First-principles data

Formula, Space group, Case, Functional, Remark, Result
PtGe₂, "Pnnm, No. 58", "Ag substitutional on Pt, 1 in every 8 substituted", PBEsol, -, lattice parameter a 5.785 Å; length of lattice vector b 6.227 Å; lattice parameter c 2.936 Å; average bond length at the dopant site (6 nearest neighbors) 2.591 Å; ΔV/V (per-atom volumes) 0.989 %
Hf₃Ti₄CN₆, "R3m, No. 160", "Sn substitutional on Ti (site 3 of 4), doped with 25% tin", LDA, -, N(E) within ~0.4 eV of E_F 0.304 states/eV per atom
Mn4GaAl5, C2/m, "(010) surface, 7.9 Å film", HSE06, -, calculated E_gap 0.00 eV
Zr₁₀IrSb₅, "C2, No. 5", "neutral Sb vacancy (next to 2 Ir and 8 Zr), cell size N_atoms = 32", PBEsol, -, N(E) within ~0.4 eV of E_F 0.895 states/eV per atom
Hf4ZrSTe9, Cm, "sheet, 2 layers", r2SCAN+D3(BJ)-ATM, -, work function Φ 4.90 eV
Ta₃Al₂C, "P4₁32, No. 213", -, r2SCAN+rVV10, doubtful: it includes the strain energy of another functional's geometry, ΔE_f -0.54 eV per atom
Mo₂Ru₄CuAl, "R3̄m, No. 166", -, PBEsol, -, calculated E_gap 0.00 eV
MnAl, Pm-3m, "As substituting for Mn, 1 in 16", LDA, -, N(E) within ~0.4 eV of E_F 0.956 states/eV per atom; DOS spin polarization near E_F -54.14 %; total spin magnetic moment of the cell 24.48 μB; largest single-site spin moment (m_max) 2.007 μB
AgSbHF5, I4mm, -, WC, -, electron effective mass m* 0.40 m_0
La₅Co₂Ge, "Fmmm, No. 69", "neutral Ge vacancy, cell size N_atoms = 32", r2SCAN+rVV10, -, N(E) within ~0.4 eV of E_F 0.892 states/eV per atom
Ni₃Ag₃Sn₂, "Pmm2, No. 25", -, r2SCAN, -, lattice parameter a 4.407 Å; length of lattice vector b 5.633 Å; lattice parameter c 5.055 Å
MgHfSn2, R-3m, "(10-10) surface, 8.6 Å film", r2SCAN, -, surface energy per unit area 0.87 J/m^2
half-Heusler TiPtGe, -, "Pd substitutional on Ge, 1 in every 8 substituted", HSE06, -, calculated maximum gap around the Fermi energy 0.648 eV; calculated electronic gap between occupied and empty levels 0.000 eV
HfTeHI, "R3m, No. 160", "two-dimensional structure, 2 layers thick", TASK, -, directional harmonic mean hole mass ⟨1/m_h*⟩⁻¹ 0.613 m_0
VSn₂Se₆, "R3̄, No. 148", "two-dimensional structure, 2 layers thick", HSE12s, not the ground state; doubtful, calculated E_gap 0.00 eV
Zr₂Ni₂Sn, "P4₂/mnm, No. 136", "(100) face, d_slab = 14.0 Å", HSE06, -, calculated E_gap 0.00 eV
Zr₂Sn, "I4/mmm, No. 139", -, WC, -, N(E) within ~0.2 eV of E_F 0.745 states/eV per atom; average v_F 2.735 10⁵ m/s
UCd₂O₅, "C2/c, No. 15", "neutral O vacancy (site 3 of 3), cell size N_atoms = 32", PBEsol, -, mean outward NN displacement Δr around the defect -0.270 Å; largest displacement magnitude among host-lattice atoms 0.589 Å
BeHgS₂, "Pna2₁, No. 33", "(100) face, d_slab = 12.8 Å", PBEsol, -, surface energy per unit area 0.38 J/m^2
UCuGe, P-6m2, -, PBEsol, -, N(E) within ~0.2 eV of E_F 2.543 states/eV per atom; average v_F 0.850 10⁵ m/s; DOS spin polarization near E_F 72.76 %; largest single-site spin moment (m_max) 2.043 μB
CsAu₂P, "Cmcm, No. 63", "(010) face, d_slab = 21.6 Å", PBEsol, -, calculated E_gap 0.94 eV
Ba₂AuAg₃Sn₄, "C222, No. 21", "Cs substitutional on Ba, 1 in every 6 substituted", rev-vdW-DF2, -, N(E) within ~0.4 eV of E_F 0.485 states/eV per atom
AlP₃, "R3̄m, No. 166", "(0001) face, d_slab = 9.1 Å", HSE06, doubtful: it includes the strain energy of another functional's geometry, surface energy per unit area 0.26 J/m^2
MgLaAu₄Zn₂, "R3̄m, No. 166", -, r2SCAN, -, ΔE_f -0.56 eV per atom